At the ωB97M-V//ωB97X-D3(BJ) level, gaseous Cr(acac)⁻ (septet, anion of: (acetylacetonato)chromium) (remark: the triplet is spin-contaminated, so the true gap may differ much) shows an electronic energy of the triplet relative to the septet of 0.17 eV.